{"formula": "4H-silicon carbide", "case": "Cl_C-Sc_Si, 4H polytype, charge -1, spin 1/2, on the hexagonal site of C and the quasi-cubic site of Si, about C1 symmetry, nucleus: Si with 3 C at 1.83 to 1.84 Å, 1 Cl at 2.38 Å and 3 Si at 2.63 to 2.64 Å, with the most spin", "xc": "DD-PBE0 on HSE06 geometries", "remark": "the isotropic part lacks core polarization", "isotropic hyperfine interaction with the ²⁹Si nucleus [MHz]": -90.5, "axial spin-dipolar term b of the ²⁹Si A-tensor (A∥ = a_iso + 2b) [MHz]": -42.3}
{"formula": "silicon-I", "case": "Au_Si-Sn_Si, charge +1, spin 1, about C3v symmetry, nucleus: Si with 4 Si at 2.35 to 2.36 Å, 5.94 Å from the atom with the most spin, mean of 6 alike", "xc": "r²SCAN on HSE06 geometries", "remark": "the ground state is unsure; the isotropic part lacks core polarization", "isotropic hyperfine interaction with the ²⁹Si nucleus [MHz]": -9.29, "axial spin-dipolar term b of the ²⁹Si A-tensor (A∥ = a_iso + 2b) [MHz]": -2.24}